Calculated properties

According to LAK on r2SCAN geometries, an In atom (bonded to 5 O; to 6 O without the defect; 2.63 Å from the defect) at an O vacancy holding two H (charge +2; as one H on metal and a hydroxyl; the missing O was bonded to 4 In; nearest metals In at 2.1 Å, In at 2.5 Å, In at 2.6 Å, In at 3.1 Å and In at 3.7 Å) in a-InGaZnO (In:Ga:Zn = 3:1:1) (remark: such values missed their lab check, which had only other elements; a learned potential made the glass) has a ¹¹⁵In C_Q of 129 MHz.

At the LAK on r2SCAN geometries level, an In atom (bonded to 5 O and 1 H; to 6 O without the defect; 2.08 Å from the defect) at an O vacancy holding one H (charge +1; as H on metal; the missing O was bonded to 2 In and 2 Zn; nearest metals Zn at 1.9 Å, In at 2.1 Å, Zn at 2.6 Å, In at 3.0 Å and In at 3.6 Å) in amorphous In-Zn oxide (In:Zn = 1:1) (remark: such values missed their lab check, which had only other elements; a learned potential made the glass) shows a ¹¹⁵In C_Q of 194 MHz.

According to HSE06 on r2SCAN geometries, an In atom (bonded to 5 O at 2.08 to 2.15 Å) in In-Ga-O in the amorphous phase (In:Ga at. ratio 2:1) (defect-free, quenched sample 8) (remark: such values missed their lab check, which had only other elements; a learned potential made the glass) has a ¹¹⁵In C_Q of 237 MHz.

At the HSE06 on r2SCAN geometries level, an In atom (bonded to 6 O; to 5 O without the defect; 2.57 Å from the defect) at interstitial H (charge -1; as a hydroxyl; nearest metals In at 2.4 Å, In at 2.6 Å, In at 2.6 Å, In at 2.9 Å and In at 2.9 Å) in am-In2O3 (remark: such values missed their lab check, which had only other elements; a learned potential made the glass; it may ionize in a larger cell; metals trap two of the electrons, and in HSE06 such forms are almost never as stable as charge +1; includes a lasting rearrangement of the glass) shows a ¹¹⁵In C_Q of -147 MHz.

According to HSE06 on r2SCAN geometries, an In atom (bonded to 5 O at 2.09 to 2.17 Å) in a-InGaZnO (In:Ga:Zn = 10:1:1) (defect-free, quenched sample 6) (remark: such values missed their lab check, which had only other elements; a learned potential made the glass) has a ¹¹⁵In C_Q of -175 MHz.

At the HSE06 on r2SCAN geometries level, an In atom (bonded to 6 O; 3.70 Å from the defect) at an O vacancy with one H 2.9 Å away (charge -1; as H on metal; the missing O was bonded to 2 Ga and 1 Zn; the metals nearest to the vacant site are In at 2.1 Å, In at 2.1 Å, Zn at 2.2 Å, Zn at 3.3 Å and Ga at 3.4 Å) in a-InGaZnO (In:Ga:Zn = 2:1:2) (remark: such values missed their lab check, which had only other elements; a learned potential made the glass; it may ionize in a larger cell; metals trap two of the electrons, and in HSE06 such forms are almost never as stable as charge +1; includes a lasting rearrangement of the glass) shows a ¹¹⁵In C_Q of -198 MHz.

According to r²SCAN, an In atom (bonded to 5 O at 2.05 to 2.24 Å) in a-InGaZnO (In:Ga:Zn = 1:3:2) (defect-free, quenched sample 8) (remark: such values missed their lab check, which had only other elements; a learned potential made the glass; the sign means little, as η is near 1) has a ¹¹⁵In C_Q of 227 MHz and an asymmetry parameter η of the electric field gradient tensor of 0.96.

According to HSE06 on r2SCAN geometries, an In atom (bonded to 5 O; 2.87 Å from the defect) at an O vacancy holding two H (charge 0; as two H on metals; the missing O was bonded to 3 In; nearest metals In at 2.0 Å, In at 2.3 Å, In at 2.5 Å, Zn at 2.9 Å and In at 3.4 Å) in In-Zn-O in the amorphous phase (In:Zn at. ratio 5:1) (remark: such values missed their lab check, which had only other elements; a learned potential made the glass) has a ¹¹⁵In C_Q of 157 MHz.

At the LAK on r2SCAN geometries level, an In atom (bonded to 5 O; 3.54 Å from the defect) at an O vacancy (charge +2; the missing O was bonded to 1 In, 1 Ga and 2 Zn; nearest metals Zn at 1.9 Å, Ga at 2.0 Å, Zn at 2.4 Å, In at 2.5 Å and Ga at 3.2 Å) in amorphous InGaZnO4 (remark: such values missed their lab check, which had only other elements; a learned potential made the glass) shows a ¹¹⁵In C_Q of -178 MHz.

According to HSE06 on r2SCAN geometries, an In atom (bonded to 5 O; to 6 O without the defect; 2.50 Å from the defect) at an O vacancy (charge +2; the missing O was bonded to 3 In and 1 Zn; nearest metals In at 2.2 Å, Zn at 2.4 Å, In at 2.4 Å, In at 2.5 Å and Zn at 2.8 Å) in a-InGaZnO (In:Ga:Zn = 2:1:3) (remark: such values missed their lab check, which had only other elements; a learned potential made the glass) has a ¹¹⁵In C_Q of 200 MHz.

At the r²SCAN level, an In atom (bonded to 4 O and 1 H; to 5 O without the defect; 2.16 Å from the defect) at an O vacancy holding one H (charge -1; as H on metal; the missing O was bonded to 3 In; nearest metals In at 1.9 Å, In at 2.2 Å, In at 2.2 Å, Zn at 3.5 Å and Zn at 3.5 Å) in amorphous In-Ga-Zn oxide (In:Ga:Zn = 3:1:2) (remark: such values missed their lab check, which had only other elements; a learned potential made the glass; it may ionize in a larger cell; metals trap two of the electrons, and in HSE06 such forms are almost never as stable as charge +1; includes a lasting rearrangement of the glass; the sign means little, as η is near 1) shows a ¹¹⁵In C_Q of -147 MHz and an asymmetry parameter η of the electric field gradient tensor of 0.92.

At the LAK on r2SCAN geometries level, an In atom (bonded to 6 O; 3.12 Å from the defect) at an O vacancy (charge +2; the missing O was bonded to 2 In and 1 Ga; nearest metals In at 2.0 Å, In at 2.3 Å, Ga at 2.5 Å, In at 3.1 Å and In at 3.4 Å) in amorphous In-Ga-Zn oxide (In:Ga:Zn = 2:1:1) (remark: such values missed their lab check, which had only other elements; a learned potential made the glass; includes a lasting rearrangement of the glass) shows a ¹¹⁵In C_Q of -169 MHz.

At the r²SCAN level, an In atom (bonded to 6 O at 2.13 to 2.38 Å) in amorphous In-Zn oxide (In:Zn = 2:1) (defect-free, quenched sample 5) (remark: such values missed their lab check, which had only other elements; a learned potential made the glass) shows a ¹¹⁵In C_Q of 123 MHz and an asymmetry parameter η of the electric field gradient tensor of 0.72.

According to HSE06 on r2SCAN geometries, an In atom (bonded to 6 O; 3.84 Å from the defect) at an O vacancy with one H 3.0 Å away (charge -1; as H on metal; the missing O was bonded to 1 In and 2 Zn; the metals nearest to the vacant site are In at 1.5 Å, Zn at 1.7 Å, Zn at 2.6 Å, Ga at 3.1 Å and Zn at 3.1 Å) in a-InGaZnO (In:Ga:Zn = 1:1:4) (remark: such values missed their lab check, which had only other elements; a learned potential made the glass; metals trap two of the electrons, and in HSE06 such forms are almost never as stable as charge +1) has a ¹¹⁵In C_Q of 103 MHz.

According to LAK on r2SCAN geometries, an In atom (bonded to 5 O; to 6 O without the defect; 2.63 Å from the defect) at an O vacancy holding one H (charge +1; as H on metal; the missing O was bonded to 3 In and 1 Ga; nearest metals In at 2.1 Å, In at 2.1 Å, Ga at 2.4 Å, In at 2.6 Å and In at 3.6 Å) in amorphous In-Ga oxide (In:Ga = 3:1) (remark: such values missed their lab check, which had only other elements; a learned potential made the glass; the sign means little, as η is near 1) has a ¹¹⁵In C_Q of 214 MHz.

At the LAK on r2SCAN geometries level, an In atom (bonded to 5 O; 3.90 Å from the defect) at an O vacancy holding one H (charge +1; as H on metal; the missing O was bonded to 1 In and 3 Zn; nearest metals Zn at 2.0 Å, Zn at 2.2 Å, In at 2.6 Å, Zn at 2.7 Å and Zn at 3.2 Å) in In-Zn-O in the amorphous phase (In:Zn at. ratio 1:5) (remark: such values missed their lab check, which had only other elements; a learned potential made the glass) shows a ¹¹⁵In C_Q of -153 MHz.